Calculated properties

Calculations on Ca_Ga in zinc blende gallium monoarsenide (space group F-43m) (defect charge -1, carrier-phonon scattering not included) with HSE06 (partly with r²SCAN force constants) + T-matrix and Boltzmann transport (remark: the same calculation in r2SCAN missed its lab check on dopants that give free carriers; the defect's scattering is probably a little low; from a small supercell, whose images affect the defect strongly) yield a defect concentration for a 10% reduction in lattice thermal conductivity at room temperature of 3.4e+18 cm^-3 and a defect concentration for a 50% reduction in lattice thermal conductivity at room temperature of 8.7e+19 cm^-3. With scalar-relativistic CCSD(T), we obtain for an isolated pair of neutral La and Tl atoms (lowest electronic state found, classical scattering by the repulsive part of the potential, by centre-of-mass energy) (remark: not checked against measurements) a transport cross section at 100 eV of 6.29 Å² and a transport cross section at 300 eV of 4.03 Å². With one-shot HSE06 on r²SCAN+rVV10 orbitals and geometries, we obtain for a free-standing (011) film of 3 cation layers cut from antipolar orthorhombic (Pbca) HfO2 (indexed on a 10.0 × 5.2 × 5.0 Å cell, bare) (remark: not checked against measurements; the film left that phase as it relaxed, and what it became depends on the search) a slab energy in excess of the bulk crystal divided by the total area of both surfaces of 1.249 J m-2 and a relative energy with the bulk monoclinic (P21/c) phase set to zero of 997.3 meV per cation. Calculations on the reaction Ru(PF3)5(g) + 5/3 O3(g) → Ru(s) + 5 POF3(g) with optB88-vdW//rev-vdW-DF2 (remark: this method missed its lab check, putting depositions too far uphill) yield a ZPE-uncorrected reaction energy (electronic energies only) of -13.77 eV, a free energy change of the reaction at 200 °C, 1 bar of each gas of -15.25 eV, a free energy change of the reaction at 300 °C, 1 bar of each gas of -15.55 eV and a free energy change of the reaction at 400 °C, 1 bar of each gas of -15.83 eV. Calculations on an extra aluminum atom in organosilicate glass (SiCOH) with one methyl group per three Si (q = +2 e, Fermi level in mid-gap, arithmetic mean over the global-minimum sites of the cells) with HSE06 on r²SCAN geometries (remark: not checked against measurements; the glass is a bond-switching model) yield a solution energy referenced to the isolated Al atom of -0.54 eV. Calculations on a Ga atom (bonded to 5 O; 3.50 Å from the defect) at an O vacancy (charge 0; the missing O was bonded to 1 In, 1 Ga and 2 Zn; nearest metals In at 1.5 Å, Ga at 1.8 Å, Zn at 2.2 Å, Zn at 2.7 Å and Ga at 3.5 Å) in amorphous InGaZnO4 quenched at 3 K/ps with LAK on r²SCAN geometries (remark: such values missed their lab check; a learned potential made the glass; includes a lasting rearrangement of the glass) yield a C_Q (e²qQ/h) of ⁷¹Ga of -11.0 MHz. With PBEsol + Landauer transport, we obtain for Al at the Σ9 (221)[1-10] symmetric tilt boundary in body-centred cubic Mo (substitutional at Mo site, 3.36 solute atoms/nm²) (remark: the same calculation in r2SCAN missed its lab check on pure metals' clean boundaries; may not be converged) an excess specific resistance relative to the clean boundary of 0.193 fΩ m², a RA of 1.04 fΩ m², a mean electron reflection probability of 56.2 % and a Landauer G/A of 0.5415 ×10¹⁵ S/m². With r2SCAN, we obtain for iridium (Ir) (space group Fm-3m) ([100] tensile test at a constant confining pressure of 4 GPa, other stresses relaxed, stress and strain measured from the hydrostatically compressed state) a minimum phonon frequency over q-points commensurate with a small supercell at a tensile strain of 10% (excluding acoustic modes at Γ, imaginary given as negative) of 1.52 THz. Calculations on a Mg atom (bonded to 4 N) of gaseous bis(N,N'-diisopropylacetamidinato)magnesium (Mg(iPr-amd)2) (in the isolated-molecule limit) with HSE06 ΔSCF on r²SCAN+rVV10 geometries (remark: its lab check passed, but lacked some of these elements) yield a core-level Mg 2p3/2 binding-energy shift (relative to Mg bonded to 10 C in gaseous MgCp2) of -1.75 eV. Calculations on an O atom (bonded to 3 In and 1 Zn; 3.61 Å from the defect) at an O vacancy (charge 0; the missing O was bonded to 1 In and 3 Zn; nearest metals In at 1.7 Å, Zn at 2.0 Å, Zn at 2.3 Å, Zn at 2.5 Å and Zn at 3.4 Å) in amorphous In-Ga-Zn oxide (In:Ga:Zn = 3:1:2) with r2SCAN (remark: not checked against measurements; a learned potential made the glass; it may ionize in a larger cell; with the core hole its sign may differ) yield an initial-state O 1s core-level shift (CLS) from the mean O binding energy in the defect-free film of 0.24 eV and an O 1s binding energy shift without final-state effects, relative to the same atom in the absence of the defect of 0.12 eV. With HSE06 on r²SCAN geometries, we obtain for an O atom (bonded to 4 In; 3.87 Å from the defect) at an O vacancy holding two H (charge +2; as one H on metal and a hydroxyl; the missing O was bonded to 3 In and 1 Zn; nearest metals In at 1.9 Å, In at 2.3 Å, Zn at 2.6 Å, In at 2.8 Å and In at 3.4 Å) in amorphous In-Ga-Zn-O (In:Ga:Zn = 10:1:1) (remark: such values missed their lab check; a learned potential made the glass) a ¹⁷O quadrupole coupling constant (C_Q) of 2.13 MHz. With r²SCAN+rVV10, we obtain for the etch step (*Si)Ge(OH)3 + H2O(g) → *SiH + Ge(OH)4(g) (H2O breaking the last Ge-Si back bond; once the site has reacted with 2 H2O) on H-terminated Si0.5Ge0.5(100)-(2×1) with one H per dimer atom (scission of the 2.39 Å bond at the Ge with starting bonds Ge-O 1.78, 1.79, 1.80 Å and Ge-Si 2.39 Å, in-plane cell area 1.22 nm²) (remark: its k-points omit Γ, so the gap may be too wide; one random arrangement of the alloy; the saddle covers only part of the step) a calculated transition-state bandgap of the thin slab with surface states of 1.44 eV. With optB88-vdW, we obtain for SOCl2 on unpassivated C54-TiSi2(001) (coverage 0.64 per nm², reacted: split into S (on Si and Ti), O (on Si and Ti) and 2 × Cl (on Ti), 1 S-O and 2 S-Cl bonds opened) (remark: the slab relaxes otherwise than in r2SCAN+rVV10; the thin slab distorts; the surface is metastable, as it has a lower form) a shortest interfacial O-Ti bond, adsorbate O to substrate Ti of 1.89 Å. With transition-state theory on rev-vdW-DF2//r²SCAN+rVV10, we obtain for the reaction SiH3(NiPr2) → C6H16NSi* + H* (by C-H scission; SiH3(NiPr2) = (diisopropylamino)silane) on bare Cu(111) (0.88 nm² cell, gas at 10 Pa) (remark: this method missed its lab check on sticking probabilities; with estimated vibrations) a decadic logarithm of the rate coefficient in s⁻¹ for reaction out of the adsorbed state at 250 °C of 3.5. Calculations on the gas-phase reaction ZrCp(NEtMe)3 → ZrCp(NEtMe)2 + NEtMe with ωB97M-V//PBE0-D3(BJ) (remark: not checked against measurements) yield a BDE_298 of 340.6 kJ/mol, a Gibbs free energy change of the reaction at 298 K and 1 bar of 280 kJ/mol, a Gibbs free energy change of the reaction at 500 K and 1 bar of 238 kJ/mol and a Gibbs free energy change of the reaction at 700 K and 1 bar of 197 kJ/mol. With r²SCAN+rVV10, we obtain for monoclinic P21/c-phase ZrO2 containing Ce on 12.5% of the cation sites, with the dopants filling one cation plane and then the adjacent one, normal to the polar phase's c axis (no external stress, supercell composition Zr28Ce4O64) a mean Born dynamical charge of Ce of 5.54 e, a mean Born dynamical charge of Zr of 5.37 e and a mean Born dynamical charge of O of -2.69 e. With TASK, we obtain for the oxygen vacancy after NH addition in the near-interface region of an all-amorphous SiO2-on-InGaZnO4 stack (model #2) (1.3 Å from interface 2 on the amorphous InGaZnO4 side) (remark: one site in one model; a metastable level in HSE06; the glass itself may hold the carrier; includes a wider rearrangement of the stack; its depth differs with its charge; the same calculation in HSE06 missed its lab check) a +2/+1 CTL referenced to the VBM of amorphous InGaZnO4 of 0.47 eV. With CCSD(T)//ωB97X-D3(BJ), we obtain for the dissociative attachment process e + SeBr2 → Br + SeBr⁻ in the gas phase (remark: not checked against measurements) a 0 K thermochemical threshold energy of -0.52 eV. Calculations on tetrakis(ethylmethylamido)hafnium adsorbed on a full inhibitor layer of butanal (bound by butanal → C4H8O*; 0.9 per nm²) on amorphous Si3N4 with 4.3×10¹⁴ cm⁻² NH2 and 4.3×10¹⁴ cm⁻² NH (A = 1.16 nm² per cell) with optB88-vdW//r²SCAN+rVV10 (remark: not checked against measurements; crowded by its periodic images; one patch of a glass that a learned potential made; the slab has a lower form) yield an energy of molecular adsorption, with negative values meaning bound of -1.68 eV. Calculations on MoNCl4* → MoNCl3* + Cl* on the Mo/N-terminated β-Mo2N(001) surface with RPBE//rev-vdW-DF2 (remark: this method puts whole depositions too far uphill) yield a reaction energy E_rxn, non-interacting separate adsorbates of -0.88 eV. With ωB97M-V//ωB97X-D3(BJ), we obtain for BCl2⁺ → BCl⁺ + Cl (gas phase) (remark: not checked against measurements) a fragmentation energy at 0 K of 6.11 eV. With r²SCAN+rVV10, we obtain for (1-ethyl-1,4-cyclohexadiene)(ethylbenzene)ruthenium adsorbed on clean W(110) surface (A = 1.13 nm² per cell) (remark: crowded by its periodic images; the adsorbed molecule has a nearly broken bond) a minimum Ru(molecule)–W(surface) distance of 2.51 Å, a minimum C(molecule)–W(surface) distance of 2.24 Å, a minimum H(molecule)–W(surface) distance of 1.92 Å, an adsorption-induced elongation of the molecule's longest-stretched Ru-C bond of 66 % and a net Bader charge of the adsorbed molecule of -2.14 e. With rev-vdW-DF2, we obtain for the elementary step CH3N(CH3)CH2CH2NCH3* → CH3NCH2CHN(CH3)CH3* + H* at the Ni/Si-terminated (111) surface of NiSi a d(C–H) at the transition state for the bond being cleaved of 1.58 Å, a magnitude of the TS imaginary frequency with the slab atoms held fixed of 1008 cm-1, a net adsorbate charge at the transition state from Bader analysis of -0.96 e and a zero-point energy contribution to the forward activation barrier of -0.16 eV. With PBE0-D3(BJ)//ωB97X-D3(BJ), we obtain for the gas-phase dissociative electron attachment e⁻ + Ge(OMe)3 → Ge(OMe)2 + OCH3⁻ (remark: not checked against measurements) a 0 K thermochemical threshold energy of 0.06 eV. With r2SCAN, we obtain for Ag_Al in Al1 C1 Ti2 (space group P6_3/mmc) a QTAIM atomic charge q(Ag) of -1.33 e, a magnetic moment on the Ag atom of 0.0 μB, an Ω_rel of 2.4 Å³, a minimum Ag-Ti distance of 2.90 Å and a minimum Ag-Al distance of 3.02 Å. Calculations on the reaction O-H* + W(NtBu)2(NMe2)2 → O-W(NtBu)2(NMe2)* + HNMe2 (first ligand exchange) on α-cristobalite SiO2(101) with 4.9 single silanols per nm² (1.63 nm² cell) with r²SCAN+rVV10 (remark: this method missed its lab check on barriers) yield a transition-state energy relative to the adsorbed state of 0.16 eV, a ΔE_TS with reactants at infinite separation as reference of -1.05 eV, a reverse barrier from the adsorbed products of 0.75 eV and an overall activation energy, largest rise from any state to a later one, with desorption included of 0.67 eV. With B2GP-PLYP-D3(BJ)//ωB97X-D3(BJ), we obtain for the WF⁺ + Cl + 2e⁻ channel in electron ionization of gaseous WFCl (remark: not checked against measurements; a ground state's spin is unsure) a 0 K thermochemical threshold energy of 12.93 eV. Calculations on a Ga atom (bonded to 6 O; 3.76 Å from the defect) at an O vacancy (charge 0; the missing O was bonded to 4 In; nearest metals In at 1.7 Å, In at 2.1 Å, In at 2.5 Å, In at 2.6 Å and Ga at 3.8 Å) in non-crystalline In-Ga oxide of metal composition In:Ga = 1:1 with HSE06 on r²SCAN geometries (remark: such values missed their lab check; a learned potential made the glass; includes a lasting rearrangement of the glass) yield a C_Q (e²qQ/h) of ⁷¹Ga of 15.4 MHz. Calculations on TiNiGe (space group Pnma) (r2SCAN structure, axes b < a < c) with LAK yield an average Fermi velocity of 2.35 ×10⁵ m/s. With r2SCAN, we obtain for W at the coincidence boundary between Mo (110) and hexagonal wurtzite AlN (000-1) terminated by N (lowest-energy site, one solute atom per 0.84 nm², 6:5 surface unit cell match, twist angle 19.5°, AlN strain 1.4% and -0.6%) (remark: an idealized interface, with no sites tried inside the AlN) a distance from the W solute to the nearest Mo atom of 2.64 Å, a Bader charge of solute W of -0.12 e, a local magnetic moment of the W solute from Hirshfeld analysis of 0.00 μB and a Voronoi cell volume of the W solute of 15.5 Å³. Calculations on polar orthorhombic (Pca21) Hf0.5Zr0.5O2 with Ti on 6.25% of the cation sites (+2% biaxial strain relative to the polar phase's (111) plane, lowest-energy orientation for this phase, one Hf15Zr15Ti2O64 SQS cell) with r2SCAN (remark: not checked against measurements) yield an energy relative to the polar o-phase (Pca2_1) film of 0.0 meV per formula unit. Calculations on the reaction Rh(cod)(Cp)* → Rh(cyclo[CH2CH2CHCHCH2CHCHCH])(Cp)* + H* on Rh(211) (cod: 1,5-cyclooctadiene) with harmonic transition-state theory on r²SCAN+rVV10//rev-vdW-DF2 (remark: the same calculation in rev-vdW-DF2 missed its lab check on barriers; the slab's lower magnetic state isn't used) yield a log₁₀ of the forward rate constant k_f (s⁻¹) at 200 °C of 9.6, a log₁₀ of the forward rate constant k_f (s⁻¹) at 300 °C of 10.2, a log₁₀ of the forward rate constant k_f (s⁻¹) at 400 °C of 10.6, a 300 °C reverse rate constant per site at unit coverages, log10(k/s⁻¹) of -2.4 and a log10 of the reactive sticking probability at 300 °C of 0.0.